Ni impurity in the Σ = 7 (0001) twist grain boundary of hcp ruthenium, number of solute atoms per unit GB area = 0.75 nm⁻² by RPBE (remark: the same calculation in r2SCAN missed its lab check) -> segregation energy from its most stable site in bulk Ru (negative if bound) (most stable site) -0.36 eV